Computed values

With HISS, we obtain for a Si monovacancy paired with B substituting for C in 4H-carborundum (at h-C and h-Si lattice sites, total magnetization 0 μB for q = +1 and 1 μB for q = 0) (remark: one charge is never the lowest (negative U); the same atoms are lower as another defect; the spin is unsure; it has rearranged away from the named sites; such values missed their lab check) a 0 K emission peak width (FWHM) for capture of a VBM hole by the 0 charge state of 0.41 eV. With RPBE on r2SCAN geometries, we obtain for Hf substituting for Ta in tantalum(IV) carbide (Fm-3m, cubic) (remark: not checked against measurements) a dissolution energy of Hf with elemental bulk Hf and Ta as reference states of -0.84 eV. Calculations on a surface Hf atom (bonded to 5 O and N, and to P of the adsorbate; 1.3 Å below the adsorbate-free surface's top heavy atom) beside intact adsorbed PH3 on aminated m-HfO2(001) (3.8 μ-NH2 nm⁻², 3.8 μ-OH nm⁻²) (adsorbed at an areal density of 0.95/nm²) with PBEsol ΔSCF on r2SCAN+rVV10 geometries (remark: its lab check passed, but had no case like this; the surface is metastable, as it has a lower form; its calibration, in a metal, may not carry over; less sure for a transition metal in a compound) yield a Hf 4f7/2 core-level binding energy (CLBE, from the surface's pre-adsorption vacuum level, aligned to one measured peak) of 20.20 eV. Calculations on the reaction Ir(C2H4)2(Cp)* + O* → Ir(cyclo[CCHCHCHCH])(C2H4)2* + OH* on Ir(211) precovered with 7.7 O per nm² (1.82 nm² cell) with r2SCAN+rVV10//rev-vdW-DF2 (remark: the same calculation in rev-vdW-DF2 missed its lab check on clean surfaces' barriers; the barrier may be too high, as the path starts above the reactants' lowest state; it binds differently on the clean surface; the clean surface's cell may differ in width) yield a transition-state destabilisation relative to the clean surface, both energies referenced to the gas (positive = less stable) of 3.58 eV. Calculations on vacancy-assisted Pd migration in hafnium(III) nitride (Fm-3m, cubic) (N-substitutional, in a pair with V_N, rich limits at Δμi = 0 or zero vacancy formation energy, whichever is reached first, without other compounds) with PBEsol on r2SCAN geometries (remark: the same calculation in r2SCAN missed its lab check; diffusion in real samples may be far faster) yield an activation energy of diffusion with equilibrium vacancies, Hf-rich of 3.35 eV and an activation energy of diffusion with equilibrium vacancies, N-rich of 5.24 eV. With r2SCAN + harmonic transition-state theory, we obtain for a normal Si-Si linkage near the interface of Si-lattice-matched strained Si0.75Ge0.25(001) with SiO2 (1.6 Å into the Si0.75Ge0.25 from interface 1, total charge 0, reaction: Si-Si + H2S → Si-SH + H-Si) (remark: one path at one site in one model; an end point may not be fully relaxed; more than one step, with one saddle converged; the products have a lower arrangement; only H's modes are counted, with one too many at the saddle; no tunnelling; not checked against measurements) a hydrogen-to-deuterium isotope effect on the backward reaction rate at 125 °C of 1.1 and a hydrogen-to-deuterium isotope effect on the backward reaction rate at 400 °C of 1.0. With rev-vdW-DF2, we obtain for subsurface interstitial N under the Al-terminated γ-TiAl(110) surface (indices of the four-atom cell, the most weakly bound atom of an adsorbed layer of 4.4 N atoms/nm² (3 per cell), with the others left on the surface, most stable site up to 2.15 Å deep) a frequency ν of the softest of the three localized N modes with the host held fixed of 398 cm⁻¹, a wavenumber ν̃ of the second highest of three localised nitrogen vibrations in a static lattice of 520 cm⁻¹ and a N local vibrational mode (LVM) frequency, highest of three, host frozen of 606 cm⁻¹. With r2SCAN, we obtain for Mn substituting for Ga in beta-gallium sesquioxide (C2/m, monoclinic) (Ga_oct site, q = +1, 3 unpaired electrons) a Mn–O distance (5th to 6th nearest O atoms) of 1.98 Å and a k_stretch(Mn–O) for the 5th–6th nearest O of 3.5 eV/Å². Calculations on Hg on Si's site in zinc-blende SiGe (F-43m) (an ordered alloy, charge -1, spin 1/2, about Cs symmetry, nucleus: Si with 4 Ge at 2.40 Å, 5.97 Å from the atom with the most spin, mean of 2 alike) with PBEsol on HSE06 geometries (remark: sensitive to the k-mesh) yield an integrated spin magnetization in the atom's Voronoi volume of 0.015 electrons. Calculations on H_{i} migration in pentatitanium trisilicide (P63/mcm, hexagonal) (slowest diffusion direction, in the (001) plane, tunneling neglected) with RPBE + harmonic transition-state theory on rescaled r2SCAN geometries and vibrations (remark: not checked against measurements) yield a log₁₀[D(100 °C)/(m² s⁻¹)] of -24.2, a log₁₀[D(400 °C)/(m² s⁻¹)] of -15.9, a log₁₀[D(800 °C)/(m² s⁻¹)] of -12.1, an effective activation energy of diffusivity, −kB d(ln D)/d(1/T), at 400 °C of 1.37 eV and a log10 of the diffusion pre-exponential factor D0 (m²/s) at 400 °C of -5.6. With r2SCAN, we obtain for Fe substituting for Y in cubic yttrium sesquioxide (Ia-3, cubic) (most favourable atomic arrangement for each defect charge) (remark: not checked against measurements) a V_rel (q = 0) of -11.9 Å³. With r2SCAN, we obtain for an O atom (neighbours Zn at 1.90 Å (which has 3 O), Zn at 1.90 Å (4 O), In at 2.06 Å (6 O); 3.2 Å from the defect) at an O vacancy with one H 3.2 Å away (charge -1; as H on metal; the missing O was bonded to 1 In, 1 Ga and 1 Zn; the metals nearest to the vacant site are In at 1.7 Å, In at 2.0 Å, In at 2.3 Å, Zn at 2.3 Å and Zn at 3.7 Å) in a-InGaZnO (In:Ga:Zn = 5:1:6) (remark: such values missed their lab check; a learned potential made the glass; the structure isn't a minimum in HSE06; metals trap two of the electrons, and in HSE06 such forms are almost never as stable as charge +1) a ¹⁷O quadrupolar coupling constant C_Q of 4.39 MHz and a quadrupole asymmetry parameter η of 0.56.